Simulation summary

| Compound | Symmetry | Functional | Result |
|---|---|---|---|
| PrRh2Sn4 | Pnma | r2SCAN | 5p orbital population per Sn atom (occupied states) 2.5; centre of gravity of the occupied Sn 5p states with respect to the Fermi energy -3.41 eV |
| TlBa4SbO8 | Cmmm, no. 65 | r2SCAN | 5s orbital population per Sb atom (occupied states) 0.7; antimony 5s band centre (filled states only, valence band top at zero) -7.37 eV; 5p orbital population per Sb atom (occupied states) 1.1; antimony 5p band centre (filled states only, valence band top at zero) -4.03 eV; 2p orbital population per O atom (occupied states) 5.2; oxygen 2p band centre (filled states only, valence band top at zero) -1.57 eV |
| CrRh12Ir3 | P4/mmm | r2SCAN | 3d orbital population per Cr atom (occupied states) 4.8; centre of gravity of the occupied Cr 3d states with respect to the Fermi energy -2.24 eV; 4d orbital population per Rh atom (occupied states) 8.1; centre of gravity of the occupied Rh 4d states with respect to the Fermi energy -3.23 eV; 5d orbital population per Ir atom (occupied states) 7.8; centre of gravity of the occupied Ir 5d states with respect to the Fermi energy -3.54 eV |
| Ac3ONSe2 | C2/m, no. 12 | r2SCAN+rVV10 | 2p orbital population per N atom (occupied states) 3.8; nitrogen 2p band centre (filled states only, valence band top at zero) -0.72 eV; 4p orbital population per Se atom (occupied states) 4.5; selenium 4p band centre (filled states only, valence band top at zero) -1.81 eV |
| U2RhSi3 | P6/mmm | r2SCAN | 6d orbital population per U atom (occupied states) 2.7; centre of gravity of the occupied U 6d states with respect to the Fermi energy -3.06 eV; 5f orbital population per U atom (occupied states) 2.9; centre of gravity of the occupied U 5f states with respect to the Fermi energy -0.66 eV; 4d orbital population per Rh atom (occupied states) 8.3; centre of gravity of the occupied Rh 4d states with respect to the Fermi energy -3.22 eV |
| Fe2Ni3Pt2 | C2/m, no. 12 | r2SCAN | 3d orbital population per Fe atom (occupied states) 6.6; centre of gravity of the occupied Fe 3d states with respect to the Fermi energy -3.43 eV; 3d orbital population per Ni atom (occupied states) 8.8; centre of gravity of the occupied Ni 3d states with respect to the Fermi energy -2.11 eV; 5d orbital population per Pt atom (occupied states) 9.0; centre of gravity of the occupied Pt 5d states with respect to the Fermi energy -4.07 eV |
| Pt3AgGa2 | P4/mmm, no. 123 | r2SCAN | 4p orbital population per Ga atom (occupied states) 2.2; centre of gravity of the occupied Ga 4p states with respect to the Fermi energy -5.44 eV |
| CaCu(AsO4)(OH) | P212121 | r2SCAN+U | 3d orbital population per Cu atom (occupied states) 9.2; copper 3d band centre (filled states only, valence band top at zero) -3.18 eV; 1s orbital population per H atom (occupied states) 0.3; hydrogen 1s band centre (filled states only, valence band top at zero) -6.55 eV; 4s orbital population per As atom (occupied states) 0.5; arsenic 4s band centre (filled states only, valence band top at zero) -8.72 eV |
| Y3AuAl3Sn2 | P-62m, no. 189 | r2SCAN | 4d orbital population per Y atom (occupied states) 2.2; centre of gravity of the occupied Y 4d states with respect to the Fermi energy -2.52 eV; 5d orbital population per Au atom (occupied states) 9.5; centre of gravity of the occupied Au 5d states with respect to the Fermi energy -6.05 eV; 3p orbital population per Al atom (occupied states) 2.3; centre of gravity of the occupied Al 3p states with respect to the Fermi energy -3.66 eV |
| Cs2PuI2Cl4 | C2/m, no. 12 | r2SCAN+U | 5p orbital population per Cs atom (occupied states) 6.0; cesium 5p band centre (filled states only, valence band top at zero) -6.87 eV; 6d orbital population per Pu atom (occupied states) 2.3; 5f orbital population per Pu atom (occupied states) 4.9; plutonium 5f band centre (filled states only, valence band top at zero) -1.82 eV; 5p orbital population per I atom (occupied states) 5.3 |
| Y2Ge2O7 | C2/m, no. 12 | r2SCAN | 2p orbital population per O atom (occupied states) 5.0; oxygen 2p band centre (filled states only, valence band top at zero) -1.77 eV |
| Ti10CuSb5 | I422, no. 97 | r2SCAN | 3d orbital population per Ti atom (occupied states) 3.1; centre of gravity of the occupied Ti 3d states with respect to the Fermi energy -1.46 eV; 3d orbital population per Cu atom (occupied states) 9.6; centre of gravity of the occupied Cu 3d states with respect to the Fermi energy -3.41 eV; 5s orbital population per Sb atom (occupied states) 1.5; centre of gravity of the occupied Sb 5s states with respect to the Fermi energy -10.55 eV |